{"formula": "bare W(110) slab", "case": "MoO2Cl2 adsorbed on a full inhibitor layer of butanal (bound by butanal → C4H7O* + ½ H2; 4.0 per nm²), 1.48 nm² cell", "xc": "r²SCAN+rVV10", "closest approach of the molecule's Mo to any inhibitor O atom [Å]": 2.12, "shortest adsorbate–surface O–W distance (O of the adsorbate, W of the surface) [Å]": 1.91, "vertical position of the precursor's Mo atom relative to the topmost non-hydrogen atom of the unperturbed layer, positive above [Å]": -1.0, "net Bader charge of the adsorbed molecule [e]": -0.72}
{"formula": "amorphous Si₃N₄ surface with 4.3 NH₂ nm⁻² and 4.3 NH nm⁻²", "case": "MoCl5 adsorbed on a full inhibitor layer of HCOOH (bound by HCOOH + NH2* → CHO2* + NH3; 4.3 per nm²), 1.16 nm² cell", "xc": "r²SCAN+rVV10", "remark": "one patch of a glass that a learned potential made; the slab has a lower form", "closest approach of the molecule's Mo to any inhibitor O atom [Å]": 2.19, "vertical position of the precursor's Mo atom relative to the topmost non-hydrogen atom of the unperturbed layer, positive above [Å]": 1.0, "net Bader charge of the adsorbed molecule [e]": -0.08}
{"formula": "a-HfO₂ slab with 6.7 surface OH per nm²", "case": "MoCl5 adsorbed on a full inhibitor layer of butylphosphonic acid (bound by BuPO3H2 + OH* → PC4H10O3* + H2O; 3.3 per nm²), less one molecule per cell,, 1.19 nm² cell", "xc": "r²SCAN+rVV10", "remark": "one patch of a glass that a learned potential made", "closest approach of the molecule's Mo to any inhibitor O atom [Å]": 2.11, "vertical position of the precursor's Mo atom relative to the topmost non-hydrogen atom of the unperturbed layer, positive above [Å]": -1.0, "net Bader charge of the adsorbed molecule [e]": -0.18}
{"formula": "a-SiO₂ slab with 4.1 surface OH per nm²", "case": "MoO2Cl2 adsorbed on a full inhibitor layer of methanesulfonic acid (bound by MeSO3H + OH* → CH3SO3* + H2O; 3.4 per nm²), 1.45 nm² cell", "xc": "r²SCAN+rVV10", "remark": "one patch of a glass that a learned potential made; the slab has a lower form", "closest approach of the molecule's Mo to any inhibitor O atom [Å]": 2.86, "vertical position of the precursor's Mo atom relative to the topmost non-hydrogen atom of the unperturbed layer, positive above [Å]": -0.2, "net Bader charge of the adsorbed molecule [e]": 0.00}